First-principles data

- monoclinic Mo3S3Te5W (Cm), neutral Mo vacancy (V_Mo) (site 1 of 3), pure-element reservoirs, 24-atom supercell: LDA (remark: doubtful: it includes the strain energy of another functional's geometry) E_form 3.96 eV
- monoclinic GePdPt7Si7 (Pm): r2SCAN density of states N(E) averaged over approximately EF ± 0.4 eV 0.237 states/eV per atom